First-principles data

compound  space group  system  method  b*  CIE 1976 a,b chroma  solar-weighted absorptance of a planar surface [%]  light transmittance τ_v of a layer of thickness 10 nm under daylight illumination [%]  photon-energy span of the hyperbolic band [eV]  reflectance difference between polarizations at 1550 nm [points]
D023-Ga3Zr  I4/mmm, tetragonal  wavelength: 1550, thickness: 10  r²SCAN  -1  2  42  12  0.00  22